Simulation summary

An O atom (bonded to Mo; accepting an H bond from O) of intact adsorbed MoO2Cl2 on hydroxylated monoclinic HfO2(001), with 7.6 bridging OH per nm² (coverage 0.95 per nm²) was studied in r2SCAN+rVV10, where its bond distance R(O–Mo) equals 1.68 Å, its H···acceptor distance of the hydrogen bond accepted from O equals 2.05 Å and its height h above the top non-H atom of the adsorbate-free slab equals 2.4 Å.

Within r2SCAN+rVV10, a surface O atom (bonded to Mo of the adsorbate; 3.5 Å above the adsorbate-free surface's top heavy atom) beside reacted MoF6 (split into F5MoO (with O from the slab, on In) and F (on In)) on hydroxylated bixbyite In2O3(111), with 3.4 bridging OH per nm² (coverage 0.56 per nm²) (remark: other products may be lower) is found to have an O–Mo(ads) bond length of 1.66 Å.

Within r2SCAN+rVV10, an O atom (bonded to Mo, and to Pd of the surface) of intact adsorbed MoO2Cl2 on pristine Pd(111) (adsorption density 0.95 nm⁻²) (remark: at best metastable, as a reacted form is lower) is found to have a bond distance R(O–Mo) of 1.73 Å, a bond length between adsorbate O and surface Pd of 2.24 Å and a height h above the top non-H atom of the adsorbate-free slab of 2.3 Å.